Simulation summary

Within HSE06 at r²SCAN's lattice, interstitial H in alpha-Al2O3 (R-3c) (charge -1, S6 symmetry) is found to have a mean distance from H to 2 Al neighbours (for the defect's H) of 1.653 Å.
gaseous VCl3I (name: trichloroiodovanadium) was studied in ωB97M-V without VV10//ωB97X-D3(BJ), where its dipole moment equals 0.40 D.
A surface In atom (bonded to 4 O; 0.7 Å below the adsorbate-free surface's top heavy atom) beside reacted GaEt3 (split into C4H10Ga (on O) and C2H5 (on Ga)) on bare amorphous InGaZnO$_{4}$ substrate (surface concentration Γ = 0.86 nm⁻²) was studied in HSE06 ΔSCF on r²SCAN+rVV10 geometries (remark: its lab check passed, but had no case like this; one small patch, and a learned potential made the glass; its calibration, in a metal, may not carry over; other products may be lower), where its core-level In 3d5/2 binding energy (from the vacuum level of the adsorbate-free surface, calibrated to one measured line) equals 450.78 eV.
Within rev-vdW-DF2, the CH$_{3}$CCH$_{2}$/TiSi$_{2}$(021) adsorption system (C49 phase, Si outermost layer, axes ordered a < c < b) is found to have a shortest bond from adsorbate C to surface Ti of 2.53 Å, a shortest bond from adsorbate C to surface Si of 1.89 Å, a longest C-H bond length within the adsorbate of 1.10 Å and a longest C-C bond length within the adsorbate of 1.51 Å.
the aqueous cleavage of the Si-H bond of Si(SiH3)(PH2)(OH)-H (a cluster model of silicon with phosphorus) by water (associative reaction in pure water with 3 more waters included explicitly) was studied in LC-ωPBE-D3(BJ)/SMD//B3LYP-D4 (remark: this method missed its lab check; in ωB97M-V/SMD it lies below a neighboring minimum, so is no barrier from that side), where its Gibbs energy of the first transition state relative to the separated reactants (Si-O forms and 2 H transfers, 25 °C) equals 79.8 kJ/mol.
Within rev-vdW-DF2, CH$_{3}$CH$_{2}$CH$_{2}$CH on Ru(10$\bar{1}$1) (remark: this method missed its lab check; some starts fell apart, so it may be short-lived) is found to have a formation energy (against CH4(g) and H2(g)) of 1.78 eV.
Within DFT-r2SCAN, the Frank partial of interstitial type in BP (F-43m) (Burgers vector 1/3⟨111⟩, line along ⟨110⟩, fault plane (111), lowest core structure found, dipole array with cores 16 Å apart) (remark: not checked against measurements) is found to have a lowest change in an atom's Voronoi volume from the bulk (at the B core) of -14.1 % and a highest change in an atom's Voronoi volume from the bulk (at the B core) of 15.9 %.
A gain peak (mostly the umbrella of CH3 bonded to C) in the infrared difference spectrum (after less before, reacting groups only, field normal to the surface, 20 cm-1 line width) of the step Si-H* + Si(nPr)(OMe)3 → Si-Si(nPr)(OMe)2* + MeOH on Si(100)-(2×1), with one H on each dimer atom (1.2 nm² cell) was studied in r²SCAN+rVV10 (remark: not checked against measurements; this method's intensities are noisy on Si and Ge, and weak ones by twofold or more; the product may have lower forms), where its infrared intensity gained (per cell, as that of one line of the same height) equals 1.5 km/mol.
A complex of O at the N position and P at the Si position ($\mathrm{O_{N}}$–$\mathrm{P_{Si}}$) in β-N$_{4}$Si$_{3}$ (P6$_{3}$/m, No. 176) (charge +1, spin 1/2, on the N site with 3 Si at a mean 1.73 Å, about Cs symmetry, nucleus: Si with 4 N at 1.70 to 1.78 Å, 2.89 Å from the atom with the most spin, mean of 2 alike) was studied in PBEsol on HSE06 geometries (remark: this charge is never the stable one; the isotropic part lacks core polarization), where its isotropic ²⁹Si hyperfine coupling a equals 2.68 MHz and its axial ²⁹Si hyperfine coupling b (A∥ = a + 2b) equals -0.46 MHz.
an antiparallel bilayer of GaS in AbbA BaaB stacking (sites lettered from the bottom, anions in capitals) was studied in HSE06 on r²SCAN+rVV10 geometries (remark: not checked against measurements), where its theoretical band gap equals 2.84 eV.
WF$_{6}$ on Mo(110) with one threefold-hollow O per two surface Mo atoms in a (2×1) arrangement (molecularly adsorbed at 0.89 per nm²) was studied in r²SCAN+rVV10 (remark: not checked against measurements), where its adsorption energy (negative if bound) equals -0.87 eV.
Within HSE06 on r²SCAN+rVV10 geometries, a stack of MoS2, MoS2 and WS2 (bottom to top) in AbA BcB CaC stacking (stacking sequence read from the bottom up, capital letters denote anions, lattice-matched by strain) (remark: not checked against measurements) is found to have a valence band maximum relative to the vacuum above (at Γ) of -5.782 eV, a share of the valence band maximum on layer 1 from the bottom of 9 %, a share of the valence band maximum on layer 2 from the bottom of 47 %, a share of the valence band maximum on layer 3 from the bottom of 44 %, a conduction band minimum relative to the vacuum above (at K) of -4.295 eV and a share of the conduction band minimum on layer 1 from the bottom of 100 %.
Within r²SCAN+rVV10, HCl on defective single-layer MoS$_{2}$ (unsupported), with 1 in 16 S sites of the top S layer vacant (molecularly adsorbed at 0.72 per nm²) is found to have a shortest nonbonded distance from adsorbate H to surface Mo of 3.26 Å and a largest change in Cl-H bond length on adsorption of 0.015 Å.
The reaction Mo(cht)(CO)3 → Mo(cht)(CO)2* + CO* (Mo(cht)(CO)3 = tricarbonyl(cycloheptatriene)molybdenum) at a full inhibitor layer of butanethiol (bound by BuSH → C4H9S* + ½ H2; 5.6 per nm²), less one molecule per cell, on TiN (100), bare (1.78 nm² supercell, gas pressure 10 Pa) was studied in transition-state theory on optB88-vdW//r²SCAN+rVV10 (remark: not checked against measurements; from a constrained structure, not a true saddle; the final products' energy is unknown; the reference layer relaxed to a lower form; with estimated vibrations), where its log10 of the net rate per site in s⁻¹, ignoring competing reactions (150 °C) equals -46.1, its log10 of the net rate per site in s⁻¹, ignoring competing reactions (250 °C) equals -37.9 and its log10 of the net rate per site in s⁻¹, ignoring competing reactions (350 °C) equals -32.3.
the surface reaction CH$_{3}$CH(CH$_{3}$)NC(CH$_{3}$)N_ads → CH$_{3}$C(CH$_{3}$)NC(CH$_{3}$)N_ads + H_ads on NiAl(110), Al/Ni termination was studied in harmonic transition-state theory on RPBE//rev-vdW-DF2, where its log10 of the forward rate constant in s⁻¹ (200 °C) equals 0.2, its log10 of the forward rate constant in s⁻¹ (300 °C) equals 2.3, its log10 of the forward rate constant in s⁻¹ (400 °C) equals 3.8 and its log10 of the backward rate constant in s⁻¹ (300 °C, per site at unit coverages) equals 8.3.
Within DD-r²SCAN, Ga at the Si position ($\mathrm{Ga_{Si}}$) in 4H-CSi (P6$_{3}$mc, No. 186) (at a hexagonal (h) Si lattice site, total spin moment 1 μB in the 0 charge state and 0 μB in the -1 charge state) (remark: such values missed their lab check) is found to have a vertical emission energy if radiative (electron capture at charge 0) of 2.81 eV and a vertical photoionization energy (hole release from charge 0) of 0.69 eV.
The reaction O-H* + TiBr4 → O-TiBr3* + HBr on amorphous SiO$_{2}$ with 4.1 OH/nm² (1.45 nm² supercell, gas pressure 10 Pa) was studied in transition-state theory on ωB97M-V//r²SCAN+rVV10 (remark: r2SCAN+rVV10 missed its lab check on sticking probabilities; a higher saddle may lie on the way; a lower path may exist; one patch of a glass that a learned potential made; the slab has a lower form), where its log10 of the reverse rate constant in s⁻¹ (250 °C) equals 9.3 and its log10 of the reaction probability per collision (250 °C) equals -3.3.
antipolar orthorhombic (Pbca) Hf0.5Zr0.5O2 with Al on 6.25% of the cation sites and Ta on 6.25% of the cation sites (stress-free, one quasi-random Hf14Zr14Al2Ta2O64 cell) was studied in r²SCAN+rVV10, where its effective coordination number of Al equals 5.4, its mean bond length of Al equals 1.977 Å, its effective coordination number of Hf equals 6.8, its mean bond length of Hf equals 2.132 Å, its effective coordination number of Zr equals 6.8 and its mean bond length of Zr equals 2.143 Å.
A freestanding 0.75 nm thick membrane with (110) surface orientation, made of CoSi$_{2}$ (Fm$\bar{3}$m, No. 225) (4-atomic-layer slab, ordered O adsorption on the top side at a coverage of 5 × 10¹⁴ atoms/cm²) was studied in RPBE on rescaled r²SCAN geometries (remark: this method missed its lab check on elements' work functions), where its work function (mean of the top and bottom faces) equals 5.05 eV.
Within HSE06 ΔSCF on r²SCAN+rVV10 geometries, a Cl atom (in Cl3Hf; bonded to Hf; one of 3 alike) of the adsorbed product of the step O-H* + HfCl4 → O-HfCl3* + HCl on (OH + H)/AlN(10$\bar{1}$0) (one Al-OH bond per top Al, one N-H bond per top N) (surface concentration Γ = 1.08 nm⁻²) (remark: not checked against measurements; the surface is metastable, as it has a lower form; the product may have lower forms) is found to have a core-level Cl 2p3/2 binding-energy shift (relative to Cl bonded to Hf in gaseous HfCl4) of -2.65 eV.
N on O's site with added H near the interface of amorphous HfO2 on amorphous InGaZn4O7 (6.7 Å into the amorphous InGaZn4O7 from interface 1) was studied in TASK (remark: one site in one model; the glass itself may hold the carrier; the passivant doesn't stay bonded at the defect; includes a wider rearrangement of the stack; its depth differs with its charge; the same calculation in HSE06 missed its lab check), where its transition level above valence band of amorphous InGaZn4O7 (+4/+3) equals 0.49 eV and its transition level above valence band of amorphous InGaZn4O7 (+3/0) equals 0.45 eV.
Os_W defect in a free-standing 2H-WSe$_{2}$ monolayer was studied in DFT-HSE06 (remark: a hybrid suits the metal reservoir poorly; a lower bound, as the guest's own compounds aren't counted; not checked against measurements), where its formation energy when neutral (W-rich, with Os from hcp Os) equals 2.53 eV and its formation energy when neutral (Se-rich, with Os from hcp Os) equals 0.59 eV.
An H atom (neighbours In at 1.89 Å (which has 4 O), In at 1.90 Å (5 O); nearest O at 2.60 and 2.81 Å) at an O vacancy holding one H (charge +1; as H on metal; the missing O was bonded to 3 In and 1 Zn; nearest metals In at 2.1 Å, In at 2.3 Å, Zn at 2.4 Å, In at 2.7 Å and Zn at 3.1 Å) in amorphous multicomponent oxide with In, Ga and Zn cations in a mole ratio of 4:2:3 was studied in HSE06 on r²SCAN geometries (remark: such values missed their lab check, which had only other elements; a learned potential made the glass), where its quadrupole coupling C_Q of ²H equals 0.070 MHz and its field-gradient asymmetry η equals 0.10.
Within r²SCAN with HSE06 band edges + a polaron self-interaction correction, a P interstitial defect ($\mathrm{P_{i}}$) in B3 AlAs (under the most favourable growth conditions for the dopant, Δμ_P = -0.24 eV relative to the elemental phase) (remark: a lower state may be missing; not checked against measurements) is found to have a formation energy with Fermi level at valence band top (charge 0) of 3.48 eV and a formation energy with Fermi level in mid gap of 3.48 eV.
Within DFT (LDA), layered hexagonal phase of Al$_{0.67}$Sc$_{0.33}$N with a lanthanum cation fraction of 8.33%, constrained to stay flat (wz (0001) in-plane lattice, ε$_{∥}$ = +3%, 1 SQS, Al$_{28}$Sc$_{16}$La$_{4}$N$_{48}$) (remark: not checked against measurements) is found to have a lattice constant a of 3.407 Å and a lattice constant c of 4.460 Å.
Within transition-state theory on rev-vdW-DF2//r²SCAN+rVV10, the reaction MoO2Cl2 → MoO2Cl* + Cl* at a full inhibitor layer of bis(dimethylamino)dimethylsilane (bound by SiMe2(NMe2)2 → SiC6H17N2* + ½ H2; 1.2 per nm²) on bare Pt(111) slab (1.67 nm² supercell, gas pressure 10 Pa) (remark: not checked against measurements; from a constrained structure, not a true saddle; with estimated vibrations) is found to have a log10 of the reverse rate constant in s⁻¹ (400 °C) of 11.6 and a log10 of the forward rate per site in s⁻¹, ignoring the reverse reaction (400 °C) of 4.2.
the reaction CF$_{3}$CH$_{2}$I(g) + e⁻ → CF$_{3}$CH$_{2}$⁻(g) + I(g) (parent molecule: 1,1,1-trifluoro-2-iodoethane) was studied in B2GP-PLYP-D3(BJ)//ωB97X-D3(BJ) (remark: not checked against measurements), where its thermochemical threshold energy at 0 K equals 0.86 eV.
the gas-phase dissociation RuF(CO)4 → Ru(CO)4 + F was studied in ωB97M-V//ωB97X-D3(BJ) (remark: not checked against measurements), where its bond dissociation energy at 0 K equals 3.59 eV.
the aqueous oxidation of the Si-H bond of Si(OSiH3)3-H (a cluster model of silicon's native oxide) by H2O2 with HF (3 additional explicit water molecules, 1 M preassociated etchant, stepwise oxidation) was studied in PBE0-D3(BJ)/SMD//B3LYP-D4 (remark: this method missed its lab check), where its Gibbs energy of the reactant complex relative to the separated reactants (25 °C) equals 32.6 kJ/mol, its Gibbs energy of the intermediate relative to the separated reactants (adduct, 25 °C) equals 80.8 kJ/mol, its Gibbs energy of the second transition state relative to the separated reactants (H-O forms, Si-H breaks, O-O breaks and H transfer, 25 °C) equals 103.0 kJ/mol and its Gibbs energy of the product complex relative to the separated reactants (25 °C) equals -426.0 kJ/mol.
A complex of N at the O position and Si at the In position ($\mathrm{N_{O}}$–$\mathrm{Si_{In}}$) in bixbyite In$_{2}$O$_{3}$ (Ia$\bar{3}$, No. 206) (charge +3, spin 1/2, on the In site with 6 O at a mean 2.19 Å, about C1 symmetry, nucleus: In with 6 O at 2.11 to 2.35 Å, 3.22 Å from the atom with the most spin) was studied in PBEsol on HSE06 geometries, where its quadrupole coupling eQVzz/h of ¹¹⁵In equals 227 MHz and its net spin on the atom (in its Voronoi cell) equals 0.008 electrons.
A Br atom (bonded to Al) of intact adsorbed AlBr3 on Cu(111) (clean surface) (surface concentration Γ = 1.14 nm⁻²) was studied in r²SCAN on r²SCAN+rVV10 geometries, where its Bader charge of Br (ground state) equals -0.76 e, its Bader charge of Br (with the core hole, counting its charge) equals -0.04 e and its adsorbate's gain of Bader electrons with the core hole (which overstates the charge transfer) equals 0.68.
Within DFT-r2SCAN, ZrB2 (P6/mmm) (AlB2-type structure, in shear on (11-22) along [-1-123], other stresses relaxed) is found to have a lowest phonon frequency (over a small supercell's wavevectors without the translations, negative if imaginary, at 28% shear strain) of 2.39 THz.